Calculated properties

a mean-field microkinetic model on rev-vdW-DF2 (worse than guessing on published processes) run on thermal Rh ALD (Rh(C2H4)2(acac) + N2H4) on Rh(111), doses: 10 Pa for 2 s then 100 Pa for 10 s, with 5 s purges, acac: acetylacetonate (remark: this model missed its lab check; the model has no sink for the precursor's carbon, so any that stays limits growth; no sign that the precursor is stable; the precursor may go on decomposing, so the real window may end far lower; the film may be impure) finished: T_max of the ALD window (temperature scan from 50 to 400 °C) = 400 °C